With PBE, we obtain for MgCuCr4Se8 (space group No. 216) a calculated density of 5.189 g cm⁻³, a mean distance to the closest neighbouring atom of 2.502 Å, a unit-cell edge length a of 10.59 Å, a mean Cu–neighbor distance (4 nearest neighbors) of 2.446 Å and a mean Mg–neighbor distance (4 nearest neighbors) of 2.530 Å.

Calculations on ordered In0.2Ga0.8P (space group No. 82) with PBEsol yield a calculated density of 4.331 g cm⁻³, a mean distance to the closest neighbouring atom of 2.373 Å, a unit-cell edge length a of 8.726 Å, a lattice constant c of 5.525 Å and a mean P–neighbor distance (4 nearest neighbors) of 2.393 Å.

Calculations on MoTa3O8 (space group No. 8) with PBE yield a calculated density of 7.936 g cm⁻³, a mean distance to the closest neighbouring atom of 1.967 Å, a unit-cell edge length a of 12.15 Å, a b lattice parameter of 4.102 Å, a lattice constant c of 6.704 Å and an angle between the a and c axes of the conventional cell of 106.3 degrees.

Calculations on Hf5CP2N2 (space group No. 8) with r2SCAN yield a calculated density of 11.55 g cm⁻³, a mean distance to the closest neighbouring atom of 2.281 Å, a unit-cell edge length a of 10.71 Å, a b lattice parameter of 4.897 Å, a lattice constant c of 7.594 Å and an angle between the a and c axes of the conventional cell of 134.2 degrees.

Calculations on Rb2O6IBr (space group No. 160) with r2SCAN yield a calculated density of 4.260 g cm⁻³, a mean distance to the closest neighbouring atom of 2.006 Å, a unit-cell edge length a of 6.318 Å, a lattice constant c of 16.02 Å, a mean Br–neighbor distance (3 nearest neighbors) of 1.670 Å and a mean I–neighbor distance (3 nearest neighbors) of 1.809 Å.

With PBEsol, we obtain for In2Al2As3Sb (space group No. 25) a calculated density of 4.884 g cm⁻³, a mean distance to the closest neighbouring atom of 2.542 Å, a unit-cell edge length a of 4.243 Å, a b lattice parameter of 8.458 Å, a lattice constant c of 5.970 Å and a mean Al–neighbor distance (4 nearest neighbors) of 2.529 Å.

With r2SCAN, we obtain for Ga3Al5Sb7As (space group No. 1) a calculated density of 4.635 g cm⁻³, a mean distance to the closest neighbouring atom of 2.609 Å, a unit-cell edge length a of 7.477 Å, a b lattice parameter of 8.637 Å, a lattice constant c of 8.637 Å and a mean Sb–neighbor distance (4 nearest neighbors) of 2.663 Å.

With PBE+D3(BJ), we obtain for ordered InSe0.75S0.25 (space group No. 160) a calculated density of 5.297 g cm⁻³, a mean distance to the closest neighbouring atom of 2.630 Å, a unit-cell edge length a of 4.006 Å, a lattice constant c of 49.27 Å, a mean Se–neighbor distance (3 nearest neighbors) of 2.652 Å and a mean S–neighbor distance (3 nearest neighbors) of 2.565 Å.

With PBE, we obtain for HfVO4 (space group No. 26) a calculated density of 4.504 g cm⁻³, a mean distance to the closest neighbouring atom of 1.882 Å, a unit-cell edge length a of 3.899 Å, a b lattice parameter of 9.194 Å, a lattice constant c of 6.036 Å and a mean Hf–neighbor distance (5 nearest neighbors) of 2.016 Å.

With PBE, we obtain for GaSc2AlN4 (space group No. 6) a calculated density of 3.953 g cm⁻³, a mean distance to the closest neighbouring atom of 1.970 Å, a unit-cell edge length a of 5.128 Å, a b lattice parameter of 3.355 Å, a lattice constant c of 5.925 Å and an angle between the a and c axes of the conventional cell of 90.03 degrees.

With PBEsol, we obtain for Nb5CrGa2 (space group No. 115) a calculated density of 8.496 g cm⁻³, a mean distance to the closest neighbouring atom of 2.580 Å, a unit-cell edge length a of 5.055 Å, a lattice constant c of 5.017 Å, a mean Cr–neighbor distance (14 nearest neighbors) of 2.925 Å and a mean Nb–neighbor distance (14 nearest neighbors) of 2.931 Å.

Calculations on Al5GaAs6 (space group No. 157) with PBEsol yield a calculated density of 3.941 g cm⁻³, a mean distance to the closest neighbouring atom of 2.459 Å, a unit-cell edge length a of 6.947 Å, a lattice constant c of 6.595 Å, a mean Ga–neighbor distance (4 nearest neighbors) of 2.467 Å and a mean Al–neighbor distance (4 nearest neighbors) of 2.461 Å.

Calculations on Ba3SrF8 (space group Pm-3m) with PBEsol yield a calculated density of 4.906 g cm⁻³, a mean distance to the closest neighbouring atom of 2.568 Å, a unit-cell edge length a of 6.042 Å, a mean Ba–neighbor distance (8 nearest neighbors) of 2.641 Å and a mean Sr–neighbor distance (8 nearest neighbors) of 2.544 Å.

With rev-vdW-DF2, we obtain for ordered WSe0.5Te1.5 (space group No. 25) a calculated density of 9.443 g cm⁻³, a mean distance to the closest neighbouring atom of 2.672 Å, a unit-cell edge length a of 3.477 Å, a b lattice parameter of 13.94 Å, a lattice constant c of 6.020 Å and a mean W–neighbor distance (6 nearest neighbors) of 2.690 Å.

Calculations on La2Y2Sc3AlO12 (space group P-4) with PBEsol yield a calculated density of 5.596 g cm⁻³, a mean distance to the closest neighbouring atom of 2.055 Å, a unit-cell edge length a of 5.511 Å, a lattice constant c of 7.907 Å, a mean Al–neighbor distance (6 nearest neighbors) of 1.921 Å and a mean Sc–neighbor distance (6 nearest neighbors) of 2.049 Å.

Calculations on CuAu-ordered Ga2AsP (space group P-4m2) with PBE yield a calculated density of 4.581 g cm⁻³, a mean distance to the closest neighbouring atom of 2.420 Å, a mean As–neighbor distance (4 nearest neighbors) of 2.465 Å and a mean P–neighbor distance (4 nearest neighbors) of 2.405 Å.